Simulation summary

At the rev-vdW-DF2 with HSE06 band edges level, Fe on Ga's site in GaAlSb2 (space group P-4m2) (an ordered alloy, with the pure elements as reservoirs) (remark: not checked against measurements) shows a formation energy ΔEf with the Fermi level at the center of the bandgap of 1.83 eV and a preferred defect charge q with the electron chemical potential at mid-gap of -1 e. According to r2SCAN meta-GGA, the carbon–indium complex (C_Ge–In_Ge) in alpha-Ge (lowest-energy structure taken separately for each charge) has a lowest principal elastic dipole moment at charge -1 and EF = Ev (positive sign: defect expands the lattice) of -7.8 eV, a middle principal elastic dipole moment at charge -1, Fermi level at VBM (sign convention: positive expands the crystal) of -7.8 eV and a largest elastic dipole eigenvalue at charge -1, Fermi energy at the valence-band maximum (positive if the lattice expands) of -6.0 eV. According to r²SCAN+rVV10, a stepped W(110) surface with a single Pt adatom at a close-packed step (remark: this method missed its lab check on barriers; the slab's magnetism may be an artefact) has an Ea for hopping on the upper terrace of 0.682 eV, a migration barrier along the step bottom, by hopping of 0.500 eV and an Ehrlich–Schwoebel barrier for hopping (step-descent saddle energy minus terrace saddle energy) of 0.097 eV. According to HSE06+D3(BJ)//r²SCAN+rVV10, a 2-atom Ru cluster on bare rutile TiO2(110) (lowest form found, unreacted with the surface) (remark: the same calculation in r2SCAN+rVV10 missed its lab check; the intact adatom is only metastable; depends on the slab's thickness) has a per-atom dissociation energy of the supported cluster into isolated adatoms of 0.68 eV and a ΔE for detaching one adatom to infinite separation on the surface of 1.35 eV. According to rev-vdW-DF2, the reaction Mo(CH3NCH2)* → Mo* + CH3NCH2* on Mo/Si-terminated tetragonal MoSi2(110) (remark: the saddle has no imaginary mode on a rigid slab) has a d(Mo–C) at the transition state for the bond being cleaved of 3.08 Å, a net charge on the adsorbate at the saddle point (Bader partitioning) of -1.42 e and a ΔE_ZPE‡ for the forward reaction of -0.01 eV. At the r²SCAN+rVV10//rev-vdW-DF2 level, Si2H6 on Si-terminated TaSi2(10-12) with 9.2 Cl atoms per nm² preadsorbed (cell cross-section 1.53 nm^2) (remark: may include a further rebuilding of the surface; the layer is metastable; a rough estimate, and no saddle) shows an E_pen through the adlayer (relative to the gas phase) of 1.38 eV. At the ωB97M-V/SMD//B3LYP-D4 with no outer waters level, [WO(C2H3O2)(OH)2(H2O)2] in aqueous solution (distorted octahedral, doublet, ligand bound by 1 carboxyl O; ligand, in any protonation state: acetate) shows an IAO partial charge of W of 1.90 e, a q_IAO(OAc) of -0.54 e, an average IAO charge per water ligand of 0.13 e, a mean partial charge per coordinated hydroxide in the intrinsic atomic orbital basis of -0.46 e, an intrinsic atomic orbital (IAO) partial charge of the oxo ligand of -0.68 e and a most positive H atomic charge (IAO) of 0.437 e. According to r2SCAN meta-GGA, the lutetium–lutetium complex (Lu_Hf–Lu_Hf) in baddeleyite-type HfO2 (total magnetization (μB): 0 for q = 0, 1 for q = -1, metastable minimum for q = -1) (remark: one charge is never the lowest (negative U); one vibration describes it poorly; such values missed their lab check) has an effective phonon energy at charge 0, 0/-1 configuration coordinate of 53 meV, a HR factor, q = -1, starting at the q = 0 geometry of 96 and an effective phonon energy at charge -1, 0/-1 configuration coordinate of 43 meV. According to HSE06 hybrid DFT, Cl on S's site in 2H-WS2 (space group P63/mmc) (net spin 0 μB at charge +1 and 1 μB at charge 0) (remark: such values missed their lab check) has a relaxation energy in charge state +1, from the equilibrium geometry of charge state 0 of 0.42 eV, a HR factor, q = +1, starting at the q = 0 geometry of 14, an effective phonon energy at charge +1, +1/0 configuration coordinate of 29 meV, an effective phonon energy at charge 0, +1/0 configuration coordinate of 17 meV and a 0 K emission peak width (FWHM) for capture of a VBM hole by the 0 charge state of 0.22 eV. According to HSE06 hybrid DFT, zinc at an interstitial site in theta-Al2O3 (at the global minimum of its migration energy profile) (remark: a rival form or path lies close; not checked against measurements) has a lowest eigenvalue of the elastic dipole tensor in charge state 0 (positive for lattice expansion) of 15.6 eV, a second-largest principal component of the elastic dipole tensor for charge state 0 (positive if the defect expands the lattice) of 21.4 eV and a maximum eigenvalue of the elastic dipole tensor Pij for q = 0 (positive = expansive) of 27.7 eV. According to RPBE on rescaled r²SCAN geometries, a single C atom inserted into amorphous Mo2C (single cell, most stable site, Mo neighbors at 2.06, 2.09, 2.11, 2.13, 2.13, 2.23 Å, ZPE not included) (remark: not checked against measurements; a learned potential made the glass) has a lowest-energy-site solution energy per atom vs. diamond of -0.53 eV. At the r²SCAN+rVV10 level, Gd-doped polar orthorhombic Hf0.25Zr0.75O2 (Pca2₁) with Gd on 6.25% of cation sites and charge-compensating vacancies on 1.56% of O sites (fully relaxed, single Zr23Hf7Gd2O63 SQS) shows an effective coordination number of O of 3.4 and an average bond distance of O to its bonded neighbors of 2.145 Å.